Simulation summary

pyrite-type SiP2 (Pa-3) by PBEsol -> formation energy -0.2 eV per atom
Ti6W5Rh (Immm) by PBEsol -> formation energy -0.1 eV per atom
BaTi2SnO6 (P4/mmm) by r2SCAN -> formation energy -2.9 eV per atom
SnBr2 (Pnma) by HSE06 (remark: doubtful: it includes the strain energy of another functional's geometry) -> formation energy -0.8 eV per atom; vs experiment: formation enthalpy -63.6 kcal/mol, or -0.919 eV/atom (single crystal, 298 K)
Pt2NiAg3 (C2/m) by PET-OMat-S (machine-learned potential) -> formation energy 0.0 eV per atom
PtPd2Al (P4/mmm) by LDA -> formation energy -0.7 eV per atom
VCu3 (P63/mmc) by OFR2 (remark: doubtful: it includes the strain energy of another functional's geometry) -> formation energy 0.2 eV per atom
Mo2ZnC (R3m) by GAM -> formation energy 0.2 eV per atom